Simulation summary

| Crystal | Symmetry | Case | Method | Remark | Result |
|---|---|---|---|---|---|
| amorphous ZrF4 | - | ligand transfer F* + TiCl4 → Cl* + TiFCl3, which hands Cl to a top Zr atom (originally bonded to 6 F), 1.39 nm² cell | transition-state theory on r2SCAN+rVV10 | this method missed its lab check on barriers; a higher saddle may lie on the way; one site of one small amorphous model; the products lie above the transition state | log10 of the pseudo-first-order rate constant in s⁻¹ per free site, from the gas at 1 Torr and 350 °C 4.3 |
| low-cristobalite SiO2(101) (single-silanol coverage: 4.9 nm⁻²) | - | band of the symmetric Si-C stretch of CH3 bonded to Si (mixed with the motion of the slab's own bonds; symmetric Si-O stretch of O bonded to two Si; one mode per cell) at the reacting site after the step O-H* + SiMe3(OEt) → O-SiMe2(OEt)* + CH4, 1.6 nm² surface cell | r2SCAN+rVV10 | the product may have lower forms | ⟨d⟩ of the stretching bonds 1.847 Å; Cartesian interatomic force constant along the bond 16.1 eV/Å² |
| Ca/Sn co-doped rocksalt GaN with 4.17% Ca and 4.17% Sn on the cation sites | - | unstressed, disorder represented by a single Ga44Ca2Sn2N48 quasirandom cell | DFT-LDA | not checked against measurements | cell parameter a 4.229 Å |
| In2O3 (Ia-3) with Ce on 3.12% of the In sites (9.5×10²⁰ cm⁻³) | - | periodic array of neutral dopants, site beside 6 O, at the undoped r2SCAN lattice, site symmetry 2, no spin-orbit coupling | r²SCAN | not checked against measurements; another form is close in energy, and other methods may prefer it; dopant states pin the Fermi level, so the carrier count is an estimate | cerium character of the conduction band edge 0.5 %; CB edge exchange splitting (minority spin minus majority spin) 0.001 eV |
| the reaction SiH3CH3* → SiH2CH3* + H* on Si-terminated NbSi2(10-12) precovered with 6.5 Br per nm² | - | 1.53 nm² cell | rev-vdW-DF2 | not checked against measurements; the surface itself rearranges; an adsorbed state may be short-lived | ΔE_rxn (species adsorbed separately) -0.14 eV |
| aqueous cleavage of the Si-P bond of SiH2(OH)-PH2 (a cluster model of phosphorus-doped silicon) by HF with H3O⁺ | - | explicit solvation by 3 extra waters, 1 molar etchant in preassociated form, associative channel | ωB97M-V/SMD//B3LYP-D4 | this method missed its lab check | Δ‡G at 25 °C (greatest increase from the reactants or any preceding local minimum) 52.4 kJ/mol; log10(k_Eyring/s⁻¹) per bond at 25 °C with 1 mol/L pre-associated etchant 3.6 |
| adsorbed CH3CHCCHCCHCH on Co/Si-terminated CoSi2(110) | - | - | rev-vdW-DF2 | - | shortest interfacial C–Si bond, adsorbate C to surface Si 1.88 Å; shortest interfacial C–Co bond, adsorbate C to surface Co 2.06 Å; longest C–C bond in the adsorbed species 1.51 Å |
| adsorbed In monomer at a type-B step (triangular microfacet) on Rh(111) | - | - | transition-state theory on PBEsol | the same calculation in r2SCAN+rVV10 missed its lab check on barriers | single-path rate of terrace migration by hopping at 25 °C 5.9e+10 s⁻¹ |
| an extra Si atom in amorphous Ru50Ti50 | - | relaxed from the largest voids, mean over sites | RPBE on r2SCAN geometries | the same calculation in r2SCAN missed its lab check; a learned potential made the glass; the glass settled further at some sites; some hops end in hardly any well; single hops understate the barrier to diffusion | migration barrier of the lowest-energy single hop, relative to its starting site 0.87 eV |
| ordered Mg0.25Zn0.75Se | P-43m, No. 215 | cobalt interstitial (Co_i), chemically ordered alloy | HSE | a lower state may be missing; less sure for a partly filled d or f shell; the host's gap may be too narrow; this method missed its lab check | (1+/2+) double donor level above the valence band 0.76 eV; (1+/2+) double donor level below the conduction band 1.88 eV |
| ZnSe (zinc selenide) | F-43m, No. 216 | under (111)[11-2] shear, all other stress components relaxed | r²SCAN | - | effective elastic constant of the slowest sound wave at shear strain γ = 49% 4.6 GPa |
| germanium-I | - | lithium on a lattice site (Li_Ge) | r2SCAN with HSE06 band edges | an unsure finite-size correction; spin-orbit coupling matters here, and is left out; a charge may not be stable; this method missed its lab check | (2-/1-) double acceptor level above the valence band 0.34 eV; (2-/1-) double acceptor level below the conduction band 0.42 eV; (3-/2-) triple acceptor level above the valence band 0.56 eV; (3-/2-) triple acceptor level below the conduction band 0.20 eV |